compound; space group; system; functional; result
CoLa2; #12; -; r2SCAN+rVV10; "Co-site V_zz -8.92 ×10²¹ V/m²; asymmetry parameter of the electric field gradient at Co 0.08; absolute value of the nuclear quadrupole coupling constant of cobalt 90.6 MHz; highest Co NQR frequency 19.4 MHz"
Y3Si3O10F; P21/c; -; r²SCAN; enthalpy of formation -3.56 eV atom⁻¹
Cr3TlS5; #12; -; r²SCAN; "average volume of thallium atoms by Bader partitioning 29.4 Å³; average volume of chromium atoms by Bader partitioning 9.6 Å³; average volume of sulfur atoms by Bader partitioning 22.9 Å³"
AlCuNiMn; #216; -; r²SCAN; B_0 148 GPa
AlIr2ZrSr; #119; 193Ir Mössbauer spectrum; r²SCAN; Ir isomer shift relative to Ir metal 2.07 mm/s
Bi5AgTe8; #216; -; r2SCAN shifted to the HSE06 gap+SOC; "α_direct at λ = 589 nm 50 per μm; ideal PCE at 0.5 μm absorber thickness (direct transitions only) 19.6 %"
C24H26Cl14N4Si; #12; -; r2SCAN+SOC; "spin splitting ΔE_VB 0.00 meV; k-linear spin-splitting coefficient of the valence band 0.00 eV Å; conduction-band spin splitting 0.00 meV; spin-splitting parameter α of the conduction band 0.00 eV Å"
FeHP2O7; P21/c; -; r2SCAN+U; computed min. direct gap 2.87 eV
Sc3Pt7Si4; C2/m; -; r²SCAN; "intensity reflection coefficient at 450 nm 48 %; intensity reflection coefficient at 550 nm 49 %; intensity reflection coefficient at 633 nm 48 %; intensity reflection coefficient at 650 nm 48 %"
ScMgNi4; F-43m; -; r²SCAN; atomic volume 13.0 Å³/atom
ScCu4P2; R-3m; -; r²SCAN; "average volume of scandium atoms by Bader partitioning 10.8 Å³; average volume of copper atoms by Bader partitioning 11.4 Å³; average volume of phosphorus atoms by Bader partitioning 18.6 Å³"
CdCN3H6I3; #9; -; HSE06; "computed min. direct gap 3.81 eV; computed E_gap with SO coupling 3.53 eV; computed minimum direct band gap with spin-orbit coupling 3.53 eV"